Zr5TiZn4 [P4/mmm], (110) surface, 4.6 Å film | GGA-PBEsol | electronic DOS in a window of about ±0.2 eV centered on the Fermi energy: 1.041 states/eV per atom
Ca2AgGa3Ge4 [P-4m2], Cu substituting for Ag, 25% Cu | r²SCAN | electronic DOS in a window of about ±0.4 eV centered on the Fermi energy: 0.268 states/eV per atom
Nb4NiInC2 [P-6m2, No. 187], neutral oxygen in an interstitial position (O_i), supercell of 32 atoms | PBEsol+DMFT | largest screened d-shell local moment in the paramagnetic phase: 0.099 μB | highest instantaneous on-site magnetic moment of the d electrons: 1.705 μB
AuCu6Sn5 [P-6m2, No. 187], neutral copper vacancy (VCu) (site 2 of 3), 36-atom host supercell, chemical potentials taken from the elemental phases | HSE06 (remark: doubtful: it includes the strain energy of another functional's geometry) | ΔE_f: 0.5 eV